First-principles data

We ran transition-state theory on ωB97M-V//r2SCAN+rVV10 on the reaction O-La(iPrCp)2* + H2O → O-La(iPrCp)(OH)* + iPrCpH (co-reactant's ligand exchange; following O-H* + La(iPrCp)3 → O-La(iPrCp)2* + iPrCpH; the grafted La is bonded to one O and two OH of the surface) on hexagonal La2O3(0001) hydroxylated to 10.0 OH/nm² (surface cell area 1.20 nm²) (remark: r2SCAN+rVV10 missed its lab check on barriers; the barrier may be largely the molecule's release from another site; the products lie above the transition state) and found that its log10 of the rate constant in s⁻¹ from the adsorbed state at 300 °C is 5.3 and its log10 of the rate constant in s⁻¹ from the adsorbed state at 400 °C is 6.4.
We ran ωB97X-D3(BJ) on the TS for the homogeneous vapor-phase exchange of ligands that converts HfI4 and TiCl4 into HfClI3 and TiCl3I (spin multiplicity 1, reaction step 1/2) and found that its r_Hf–I (bond cleaved in the reaction) is 2.66 Å, its Hf-I Mayer bond order (bond broken by the reaction) is 1.19, its r_Ti–Cl (bond cleaved in the reaction) is 2.18 Å, its Ti-Cl Mayer bond order (bond broken by the reaction) is 1.05, its Hf–Cl distance (bond formed in the reaction) is 3.37 Å and its Mayer bond index of the Hf-Cl bond that the reaction creates is 0.11.
We ran r2SCAN+rVV10//rev-vdW-DF2 on the reaction SiCl4* → SiCl3* + Cl* on Si-terminated MnP-type RhSi(011) (axes b < a < c) precovered with 3.8 CH2CHCH2 per nm² (1.58 nm² surface supercell) (remark: the same calculation in rev-vdW-DF2 missed its lab check on clean surfaces' barriers; the layer rearranges into a lower form than its reference; counts from the reactant's rearranged layer; the top may be too high, as its layer is in a higher form than the reactant's; the barrier may be too low, as DFT didn't follow the whole path) and found that its barrier height from the adsorbed reactant to the transition state is 1.99 eV.
We ran r2SCAN+rVV10 on Sn-substituted Pca2₁ ZrO2, 6.25% of cation sites (coherently strained (111) film, +2% biaxial, disorder represented by one Zr30Sn2O64 quasirandom cell, single ferroelectric domain, 1-axis long, 3-axis parallel to the fluorite-referenced polarization) (remark: not checked against measurements) and found that its piezoelectric coefficient e33 is -2.06 C/m2, its piezoelectric coefficient e31 is -3.26 C/m2, its piezoelectric coefficient e32 is -2.42 C/m2, its piezoelectric coefficient e15 is -0.47 C/m2 and its piezoelectric coefficient e24 is 0.66 C/m2.
When the oxidation of GeH3-H at the Ge-H bond by aqueous H2O2 in the presence of HF (one-step oxidation mechanism, with 3 additional explicit waters, etchant as a preformed complex at 1 M) is calculated with ωB97M-V/SMD//B3LYP-D4 (remark: this method missed its lab check; the change with temperature is unreliable; B3LYP-D4 and ωB97M-V disagree, so the saddle may be misplaced; probably too high, as this functional overestimates saddles with a long O-O bond; ωB97M-V's barriers for Ge and SiGe are far above those from measured etch rates), the largest free energy barrier at 80 °C measured from the reactants or any preceding minimum is 161.3 kJ mol⁻¹ and the log10 of the Eyring rate constant per bond (s⁻¹) at 80 °C and 1 M preassociated etchant is -11.0.
We ran rev-vdW-DF2 on the reaction Ni(CH2CHCH2)(Cp)* → Ni(cyclo[CCHCHCHCH])(CH2CHCH2)* + H* on Si-terminated NiSi2(111) precovered with 15.6 Ni per nm² (1.15 nm² surface supercell) and found that its TS C···H distance (bond cleavage) is 2.11 Å, its abs(ν_imag) at the TS, rigid slab is 132 cm-1, its transition-state net Bader charge of the adsorbate is -0.76 e and its ZPE difference between transition state and initial state is -0.14 eV.
When Pr-doped polar orthorhombic HfO2 (Pca2₁) with Pr on 6.25% of cation sites and charge-compensating vacancies on 1.56% of O sites (zero external stress, one special quasi-random Hf30Pr2O63 cell, domain-wall-free switching with interchange of the spacer and polar layers) is calculated with r2SCAN (remark: the same calculation in r2SCAN+rVV10 missed its lab check; another path to the same state is lower; real films switch at far lower fields), the Ec (intrinsic, max. path slope, forward) is 12.3 MV/cm and the Ec (intrinsic, max. path slope, backward) is 9.3 MV/cm.
When Mg substituting for Si at the coincidence interface of Si-terminated CoSi2(111) with two sheets of graphene (one solute per 1.10 nm² of interface, 3:7 surface-cell match, rotation angle 10.9°, graphene under 0.1% and 0.1% in-plane strain) is calculated with RPBE+D4 (remark: the same calculation in r2SCAN missed its lab check; an idealized interface, with no sites tried inside the graphene), the Rice-Wang strengthening energy per solute atom (positive = strengthening, negative = embrittling), solute remaining on the CoSi2 surface is 0.17 eV.
We ran PBE0-D3(BJ)/SMD//B3LYP-D4 on the aqueous cleavage of the Si-Si bond of Si(SiH3)3-SiH3 (a cluster model of silicon) by OH⁻ (3 further explicit waters, etchant at 1 mol/L, associative path) (remark: this method missed its lab check; the change with temperature is unreliable) and found that its base-10 logarithm of the per-bond Eyring rate in s⁻¹ at 80 °C and an etchant concentration of 1 mol L⁻¹ is 2.1.
We ran LDA on (Sc, Mo) co-doped rutile TiO2 with 2 Sc and 1 Mo on Ti sites in 16 formula units (most stable configuration found, relaxed to zero stress, Fmm2 symmetry) (remark: not checked against measurements; the rutile cell can't hold a distortion that may lower it; functionals give different space groups) and found that its computed energy gap is 1.77 eV.
We ran r2SCAN on P on Ta's site in amorphous Ta50Si20N30 (mean over sites) (remark: a learned potential made the glass) and found that its net Bader charge of P is -0.11 e, its Bader region volume of the P atom is 15.8 Å³, its m_P is 0 μB and its dNN of P is 1.90 Å.
When subsurface interstitial C in stepped Rh(211) (1.4 × 10¹⁴ C atoms/cm², most stable position down to a depth of 2.15 Å) is calculated with rev-vdW-DF2, the maximum host-atom displacement is 0.25 Å and the lattice distortion energy of the host is 0.64 eV.
When the reaction Ir(EtCp)(CO)2* → Ir(cyclo[C(CHCH3)CHCHCHCH])(CO)2* + H* on Ir(111) precovered with 5.6 CO per nm² (1.61 nm² surface supercell) is calculated with harmonic transition-state theory on rev-vdW-DF2 (remark: this method missed its lab check on clean surfaces' barriers; may be too fast, as any rise to the separated fragments isn't counted), the 200 °C forward rate constant, log10(k/s⁻¹) is 6.8, the 300 °C forward rate constant, log10(k/s⁻¹) is 7.8 and the 400 °C forward rate constant, log10(k/s⁻¹) is 8.5.
When the Al_Sn–Ga_Sn center in cassiterite (tin(IV) oxide) (charge -1, spin 1/2, about Cs symmetry, nucleus: Sn with 6 O at 2.04 to 2.19 Å, 2.19 Å from the atom with the most spin) is calculated with PBEsol on HSE06 geometries (remark: the isotropic part lacks core polarization), the isotropic ¹¹⁹Sn hyperfine coupling constant A_iso is 188 MHz and the axial component b of the tin-119 hyperfine tensor (A∥ = A_iso + 2b) is 5.92 MHz.
We ran r2SCAN+rVV10 on a single-layer NbOI2 sheet with the NbOI2-type lattice (with -1% biaxial strain applied, after relaxing an initially polar structure) (remark: not checked against measurements) and found that its Γ-point valence band edge referenced to the upper vacuum level is -5.539 eV and its conduction band minimum at Γ relative to the top vacuum level is -4.491 eV.
When interstitial H close to the interface of a nitrided SiO2 layer on 4H-SiC(11-20) (2.1 Å inside a-SiO2 from interface 1, coordinated by 1 N (q = +1) or 1 Si (q = -1)) is calculated with r2SCAN (remark: one site in one model; its depth differs with its charge; the same calculation in HSE06 missed its lab check), the thermodynamic transition level ε(+1/-1) relative to the 4H-SiC valence band maximum is 2.19 eV.